First-principles data

When the aqueous-phase hydrolysis of the Si-Ge linkage by H₃O⁺ in the SiH₃-GeH₃ cluster representing SiGe (3 further explicit waters, etchant at 1 mol/L, direct path with no adduct) is calculated with ωB97M-V/SMD//B3LYP-D4 (remark: this method missed its lab check; probably too high, as the hydronium must stay beside the bond; ωB97M-V's barriers for Ge and SiGe are far above those from measured etch rates), the Gibbs free energy barrier at 25 °C (largest rise from the reactants or any preceding minimum) is 158.7 kJ/mol, the per-bond log10 TST rate (rate in s⁻¹) for 1 M etchant at T = 25 °C is -15.0 and the per-bond log_10(k_TST/L mol⁻¹ s⁻¹) at 25 °C in the dilute limit is -15.0. We ran PBE0-D3(BJ)/SMD//B3LYP-D4 on the cleavage of the Si–O bond by H₃PO₄ in water for the Si(OH)₂F-OSiH₃ cluster model of SiO₂ (2 further explicit waters, etchant at 1 mol/L, associative path) (remark: this method missed its lab check) and found that its Gibbs free energy barrier at 25 °C (largest rise from the reactants or any preceding minimum) is 51.9 kJ/mol and its per-bond log10 TST rate (rate in s⁻¹) for 1 M etchant at T = 25 °C is 3.7. We ran PBE0-D3(BJ)/SMD//B3LYP-D4 on the aqueous cleavage of the Si-N bond of Si(OSi(OH)3)(OH)2-NHSiH3 (a cluster model of nitride with silica on it) by F⁻ with NH4⁺ (3 further explicit waters, etchant at 1 mol/L, its parts already together, associative path) (remark: this method missed its lab check; ωB97M-V's Si-N barriers are far below those from measured etch rates) and found that its Gibbs free energy barrier at 25 °C (largest rise from the reactants or any preceding minimum) is 46.9 kJ/mol and its lg(k/s⁻¹) per bond from Eyring theory at 25 °C and c(preassociated etchant) = 1 mol/L is 4.6. When the cleavage of the Al–N bond by HBr in water for the Al(OH)₂(H₂O)-NH₂ cluster model of AlN (3 further explicit waters, etchant at 1 mol/L, its parts already together, an alternative to the lowest path found, direct path with no adduct) is calculated with ωB97M-V/SMD//B3LYP-D4 (remark: this method missed its lab check; the metal has fewer neighbors than in many solids, so may react far more easily than its film; the metal may hold too few waters; ωB97M-V's barriers on metals are below measured ones), the Gibbs free energy barrier at 25 °C (largest rise from the reactants or any preceding minimum) is 56.8 kJ/mol. When the aqueous Si-H bond oxidation of an edge Si(OH)-H on a Si₁₀ cluster model of H-terminated Si(100), by H₂O₂ (with HF) (3 further explicit waters, etchant at 1 mol/L, its parts already together, multistep oxidation) is calculated with r2SCAN-D4/SMD//B3LYP-D4 (remark: this method missed its lab check), the Gibbs free energy barrier at 25 °C (largest rise from the reactants or any preceding minimum) is 63.7 kJ/mol and the lg(k/s⁻¹) per bond from Eyring theory at 25 °C and c(preassociated etchant) = 1 mol/L is 1.6. When Si-N bond breaking by H2O (aqueous, Si3N4 cluster model Si(NH₂)₃-NH₂) (2 further explicit waters, in pure water, associative path) is calculated with r2SCAN-D4/SMD//B3LYP-D4 (remark: this method missed its lab check; ωB97M-V's Si-N barriers are far below those from measured etch rates), the Gibbs free energy barrier at 25 °C (largest rise from the reactants or any preceding minimum) is 67.9 kJ/mol and the log10 of the Eyring rate constant per bond (s⁻¹) in pure water at 25 °C is 0.9. When Ge(GeH₃)(SiH₃)₂-H + OH⁻ (aqueous Ge-H cleavage, SiGe cluster model) (3 further explicit waters, etchant at 1 mol/L, direct path with no adduct) is calculated with PBE0-D3(BJ)/SMD//B3LYP-D4 (remark: this method missed its lab check; ωB97M-V's barriers for Ge and SiGe are far above those from measured etch rates), the Gibbs free energy barrier at 25 °C (largest rise from the reactants or any preceding minimum) is 129.1 kJ/mol and the per-bond log10 TST rate (rate in s⁻¹) for 1 M etchant at T = 25 °C is -9.8. When the aqueous Ti(OH)₃-OTi(OH)₃ + F⁻ reaction (Ti–O cleavage, TiO₂ cluster model) (2 further explicit waters, etchant at 1 mol/L, a path on which the metal first binds the new group) is calculated with r2SCAN-D4/SMD//B3LYP-D4 (remark: this method missed its lab check; the metal has fewer neighbors than in many solids, so may react far more easily than its film; the metal may hold too few waters; ωB97M-V's barriers on metals are below measured ones; forms with a further bridge, which can be much lower, were left out), the Gibbs free energy barrier at 25 °C (largest rise from the reactants or any preceding minimum) is 37.1 kJ/mol and the per-bond log10 TST rate (rate in s⁻¹) for 1 M etchant at T = 25 °C is 6.3.